Q: What does optB86b-vdW on r²SCAN geometries give for Ir_{Ti} in TiSi2 (space group #70) (remark: not checked against measurements)?
A: The solution energy (against bulk Ir and bulk Ti) is 0.75 eV.